Calculated properties

| crystal | symmetry | system | theory | remark | highest Γ-point phonon frequency [cm^-1] | expt. |
|---|---|---|---|---|---|---|
| tetragonal AgMg2AlSe4 | I-42m, No. 121 | - | PET-OMAD-S (machine-learned potential) | without LO-TO splitting | 344 | - |
| BaSF | C2/m | - | PET-MAD-S 1.6 (machine-learned potential) | without LO-TO splitting | 484 | - |
| rhombohedral PtAl3 | R-3m, No. 166 | - | PET-OMat-S (machine-learned potential) | without LO-TO splitting | 351 | - |
| cubic cadmium selenide | F-43m, No. 216 | uniaxially strained by -1.5% along [110] | LDA | without LO-TO splitting | 180 | unstrained CdSe (zincblende, F-43m): zone-centre TO phonon 169 cm⁻¹ (300 K) |
| orthorhombic In4AlP3Sb2 | Imm2, No. 44 | external pressure of 6 GPa | HSE | without LO-TO splitting | 417 | - |
| tetragonal WNiCu2 | P4mm, No. 99 | - | HISS | without LO-TO splitting | 266 | - |
| Mg3CdSSeTe2 | Cm | - | r²SCAN | without LO-TO splitting | 307 | - |
| Zn4S3Te | Amm2 | - | Stillinger-Weber (force field) | without LO-TO splitting | 441 | - |
| rhombohedral Sr2SCl2 | R-3m, No. 166 | - | r2SCAN+D3(BJ) | without LO-TO splitting | 242 | - |
| NbCo2Zn | Fm-3m | -1.2% biaxial strain in the (001) plane | PET-OMat-S (machine-learned potential) | without LO-TO splitting | 228 | - |
| monoclinic Zn2ScPd2 | C2/m, No. 12 | - | GGA-PBEsol | without LO-TO splitting | 233 | - |
| tetragonal barium gallate (BaGa2O4) | I4_1/a, No. 88 | - | HSE | without LO-TO splitting | 677 | - |
| orthorhombic Mg2Cd3Se2Te3 | Imm2, No. 44 | external pressure of 2 GPa | GGA-PBEsol | without LO-TO splitting | 301 | - |
| tetragonal NiRu | P4/mmm, No. 123 | - | PET-OMat-S (machine-learned potential) | without LO-TO splitting | 231 | - |
| rhombohedral GeBiTe3 | R-3, No. 148 | uniaxially strained by +1.5% along [1-100] | PET-OMat-S+D3(BJ) (machine-learned potential) | without LO-TO splitting | 277 | - |
| KAg2PTe4 | I-42m | - | PET-OMat-S+D3(BJ) (machine-learned potential) | doubtful: it relaxed to a cell whose proportions differ from the given one's by over 8%; without LO-TO splitting | 325 | - |
| AcHgO6I | P312 | +1.5% biaxial strain in the (0001) plane | GGA-PBEsol | without LO-TO splitting | 676 | - |
| tetragonal TaRu5Al4 | P4/mmm, No. 123 | - | PET-OMat-S (machine-learned potential) | without LO-TO splitting | 344 | - |
| hexagonal LaAgSn | P6_3mc, No. 186 | - | r²SCAN | without LO-TO splitting | 153 | - |
| triclinic Mg4Cd2TeSe5 | P1, No. 1 | +2% uniaxial deformation along [001], cell otherwise fixed | GGA-PBEsol | without LO-TO splitting | 283 | - |
| tetragonal Cs2KRbSe2 | P-4m2, No. 115 | - | r²SCAN | without LO-TO splitting | 107 | - |
| orthorhombic HfZn5 | Cmmm, No. 65 | - | HISS | without LO-TO splitting | 200 | - |
| WPt3 | P63/mmc | - | HSE | without LO-TO splitting | 199 | - |
| tetragonal YMoPb | P4/nmm, No. 129 | with the lattice vectors of YMoGe | HSE | without LO-TO splitting | 275 | - |
| Ga5PSb4 | Imm2 | - | r²SCAN | without LO-TO splitting | 343 | - |
| orthorhombic VRuCuAu | Pmmm, No. 47 | - | PET-OMat-S (machine-learned potential) | without LO-TO splitting | 232 | - |
| tetragonal InBSb2 | P-4m2, No. 115 | - | GGA-PBEsol | without LO-TO splitting | 489 | - |
| wurtzite beryllium oxide | - | (10-10)-plane biaxial strain: -1% | GGA-PBEsol | without LO-TO splitting | 882 | unstrained BeO (bromellite, P63mc): highest zone-centre phonon 1097 cm⁻¹ (Raman) |
| Sc3GaN4 | Cmmm | - | PET-OMAD-S (machine-learned potential) | without LO-TO splitting | 673 | - |
| tetragonal AlGa2PAs2 | I-4m2, No. 119 | +3% uniaxial deformation along [100], cell otherwise fixed | r²SCAN | without LO-TO splitting | 382 | - |
| B19 TiPd | Pmma, No. 51 | (100)-plane biaxial strain: +1.2% | GGA-PBEsol | without LO-TO splitting | 245 | - |
| CaPtSiGe2 | I4mm | -1.2% biaxial strain in the (110) plane | HISS | without LO-TO splitting | 386 | - |